Computed values

DFT (r2SCAN) predicts that LaTaNbRu2 [I-4m2] has a bulk elastic modulus of 142 GPa. DFT (r2SCAN) gives Sc3MgPt4 [P4/mmm] a bulk elastic modulus of 144 GPa. DFT (r2SCAN) gives HoRu2Ge2 [I4/mmm] a bulk elastic modulus of 151 GPa. r2SCAN+rVV10 gives alpha-La2S3 a bulk elastic modulus of 77 GPa. DFT (r2SCAN) gives Ag6SnF12 [R-3] a bulk elastic modulus of 62 GPa. r2SCAN+U gives InTiF4 [C2/c] a bulk elastic modulus of 32 GPa. r2SCAN+U gives clinopyroxene CaFeGe2O6 a bulk elastic modulus of 109 GPa. DFT (r2SCAN) predicts that Mg2PdCuGa4 [Amm2] has a bulk elastic modulus of 91 GPa. DFT (r2SCAN) predicts that ScMgGaAl [Pmmm] has a bulk elastic modulus of 75 GPa. DFT (r2SCAN) predicts that NdMoReO8 [P2_1/c] has a bulk elastic modulus of 26 GPa. DFT (r2SCAN) gives Mn2AuN [P2_1/m] a bulk elastic modulus of 128 GPa. r2SCAN+rVV10 gives CrTeS [P3m1] a bulk elastic modulus of 38 GPa. r2SCAN+rVV10 gives Ba2Ca2P2S [I4/mmm] a bulk elastic modulus of 44 GPa. DFT (r2SCAN) predicts that half-Heusler HfIrSb [F-43m] has a bulk elastic modulus of 169 GPa. DFT (r2SCAN) gives SmPt4In [F-43m] a bulk elastic modulus of 174 GPa. DFT (r2SCAN) predicts that Mg3Pt4Si2 [C2/m] has a bulk elastic modulus of 111 GPa. DFT (r2SCAN) gives Ba2CaCuGa2F14 [C2/c] a bulk elastic modulus of 62 GPa. DFT (r2SCAN) predicts that Ir5In2B4 [Cm] has a bulk elastic modulus of 212 GPa. DFT (r2SCAN) predicts that Hf2TiNbC4 [P2/m] has a bulk elastic modulus of 266 GPa. DFT (r2SCAN) predicts that ZrFe4Cu [F-43m] has a bulk elastic modulus of 146 GPa. r2SCAN+rVV10 predicts that C6H8BaN6O8 [P-1] has a bulk elastic modulus of 31 GPa. DFT (r2SCAN) gives Hf2CoSi2 [C2/m] a bulk elastic modulus of 174 GPa. r2SCAN+rVV10 predicts that AgAuTe [C2/m] has a bulk elastic modulus of 40 GPa. DFT (r2SCAN) gives BaRh2Ga2 [Fddd] a bulk elastic modulus of 81 GPa.